With rev-vdW-DF2, we obtain for AlH3(N(CH3)3) adsorbed on Rh(111) precovered with 1.3 hfac per nm² (1.57 nm² cell, hfac: hexafluoroacetylacetonate) (remark: it may split as it lands) a shortest adsorbate-to-substrate Al–Rh bond distance of 2.39 Å, a shortest adsorbate-to-substrate H–Rh bond distance of 1.63 Å, an intramolecular Al–N bond length of the adsorbed species of 1.97 Å, a r_max(C–N), adsorbate-internal bonds of 1.50 Å and a r_max(Al–H), adsorbate-internal bonds of 1.91 Å.